Calculated properties

compound; symmetry; case; functional; work function φ [eV]
alpha-Sn3Co (110); -; outermost layer half a layer of Sn, subsurface half a layer of Sn and Sn; DFT-r2SCAN; 4.21
PdBa2As2 (100); C2/m; outermost layer Ba, subsurface As; r²SCAN+rVV10; 2.51
ZrHfCN (0001); R3m; outermost layer half a layer of N, subsurface Hf; DFT-r2SCAN; 5.03
GaFe6Mn (10-11); P-6m2; outermost layer half a layer of Fe, subsurface MnFe; DFT-r2SCAN; 4.20